Calculated properties

According to r2SCAN+rVV10, W2Mo2Te5Se3 (Pm) has an average volume per atom of 24.0 Å^3/atom.

According to DFT (r2SCAN), Mg4ZnS2Te2Se (Cm) has a calculated band-gap energy of 2.52 eV.